{"formula": "orthorhombic hafnium niobium titanium oxide HfNbTi2O8", "sg": "Pmmm", "xc": "SevenNet-0 (machine-learned potential)", "E_f [eV/atom]": -3.02}
{"formula": "trigonal Ga2NP", "sg": "P3m1", "xc": "DFT (r2SCAN)", "mass density [g/cm³]": 4.898, "⟨d_NN⟩ [angstrom]": 2.070, "unit cell dimension a [angstrom]": 3.517, "lattice parameter c [angstrom]": 5.838, "mean first-shell distance ⟨R⟩ for the Ga site [angstrom]": 2.068}